Computed values

RhSbSe4 (C2/m, No. 12), two-dimensional crystal, 3 layers
functional: HISS+SOC
theoretical Eg (direct): 1.628 eV

Th2Pd2In (P4/mbm), (100) surface, 3.9 Å film
functional: HSE06
remark: doubtful: it includes the strain energy of another functional's geometry
surface energy: 1.52 J m-2

SnVBaF6 (P1, No. 1)
functional: r2SCAN
theoretical widest band gap in the vicinity of the Fermi level: 1.199 eV
theoretical highest occupied to lowest unoccupied eigenvalue gap: 1.199 eV

L12 Co3V, Nb_Co defect, 4.17% Nb
functional: PBEsol
unit-cell parameter a: 3.497 Å
mean distance between the dopant and its 12 nearest neighbours: 2.553 Å
volume change per atom: 2.679 %